{"compound": "amorphous HfO2 with 6.7 OH per nm²", "system": "reaction O-H* + ZnEt2 → O-ZnEt* + C2H6 (ZnEt2 = diethylzinc) at a full inhibitor layer of (dimethylamino)trimethylsilane (bound by SiMe3(NMe2) + H* → SiC3H9* + C2H7N; 2.5 per nm²), 1.19 nm² cell, gas at 10 Pa", "method": "transition-state theory on ωB97M-V//r2SCAN+rVV10", "remark": "not checked against measurements; one patch of a glass that a learned potential made; with estimated vibrations", "log10 of the net rate per site in s⁻¹ at 150 °C, ignoring competing reactions": -1.2, "log10 of the net rate per site in s⁻¹ at 250 °C, ignoring competing reactions": -1.4, "log10 of the net rate per site in s⁻¹ at 350 °C, ignoring competing reactions": -1.4}